Simulation summary

Ba₄SeS₃ in No. 65; r2SCAN+rVV10; ⟨V_Bader⟩(Ba) 28.0 Å^3; ⟨V_Bader⟩(Se) 41.8 Å^3; ⟨V_Bader⟩(S) 38.1 Å^3